First-principles data

- orthorhombic samarium gallium carbide (Sm₃GaC) (Pnma): r2SCAN modulus of elasticity in shear 44 GPa, Young's modulus E 110 GPa
- β-BiTaO₄: r²SCAN+rVV10 modulus of elasticity in shear 62 GPa, Young's modulus E 158 GPa
- MoSi2-type Zr₂Pd (I4/mmm): r²SCAN+rVV10 modulus of elasticity in shear 52 GPa, Young's modulus E 138 GPa
- monoclinic strontium niobium oxide (Sr₃NbO₆) (P2₁/c): r2SCAN modulus of elasticity in shear 45 GPa, Young's modulus E 117 GPa
- orthorhombic barium platinum antimonide (Ba₃Pt₄Sb₄) (Immm): r²SCAN+rVV10 modulus of elasticity in shear 29 GPa, Young's modulus E 78 GPa
- hexagonal Ti₄GeN₃ (P6₃/mmc): r²SCAN+rVV10 modulus of elasticity in shear 144 GPa, Young's modulus E 358 GPa
- Ti6Pd7Al16 (Fm-3m): r2SCAN modulus of elasticity in shear 77 GPa, Young's modulus E 194 GPa
- monoclinic NaInGe₂O₆ (C2/c): r2SCAN modulus of elasticity in shear 43 GPa, Young's modulus E 110 GPa
- TiSi2O6 (C2): r²SCAN+rVV10 modulus of elasticity in shear 25 GPa, Young's modulus E 57 GPa
- orthorhombic intermetallic Ta₃Nb₂Re (Cmmm): r2SCAN modulus of elasticity in shear 64 GPa, Young's modulus E 174 GPa
- orthorhombic GaTeCl (Pnnm): r²SCAN+rVV10 modulus of elasticity in shear 15 GPa, Young's modulus E 38 GPa
- monoclinic Cu₂GeTe₂S (Cc): r2SCAN modulus of elasticity in shear 25 GPa, Young's modulus E 67 GPa
- alpha-W₂C (P3̄m1): r2SCAN modulus of elasticity in shear 163 GPa, Young's modulus E 421 GPa [lab value: W2C (phase not stated): Young's modulus 420 GPa (293 K)]
- Bi3Cd5O12 (R-3): r2SCAN modulus of elasticity in shear 35 GPa, Young's modulus E 96 GPa
- orthorhombic platinum silicide (PtSi₂) (Pnnm): r2SCAN modulus of elasticity in shear 80 GPa, Young's modulus E 205 GPa
- triclinic intermetallic ReFe₁₅Pt₄₀ (P1): r2SCAN modulus of elasticity in shear 70 GPa, Young's modulus E 190 GPa
- ScHf4N5 (R-3m): r²SCAN+rVV10 modulus of elasticity in shear 175 GPa, Young's modulus E 432 GPa
- tetragonal intermetallic MgZr₃Tc₂ (P4/mmm): r2SCAN modulus of elasticity in shear 50 GPa, Young's modulus E 128 GPa
- trigonal silver bismuth tungsten selenide (Ag₁₈Bi₅WSe₁₈) (P3): r²SCAN+rVV10 modulus of elasticity in shear 13 GPa, Young's modulus E 34 GPa
- Pt2Ag3 (R-3m): r2SCAN modulus of elasticity in shear 53 GPa, Young's modulus E 144 GPa
- monoclinic tin telluride (SnTe₅) (C2): r2SCAN modulus of elasticity in shear 10 GPa, Young's modulus E 26 GPa
- RePt8 (I4/mmm): r2SCAN modulus of elasticity in shear 83 GPa, Young's modulus E 226 GPa
- monoclinic bismuth gallium sulfide (Bi₂Ga₄S₉) (P2₁/m): r²SCAN+rVV10 modulus of elasticity in shear 21 GPa, Young's modulus E 54 GPa
- tetragonal aluminum tungsten oxide (Al₂WO₆) (P4₂/mnm): r²SCAN+U modulus of elasticity in shear 146 GPa, Young's modulus E 364 GPa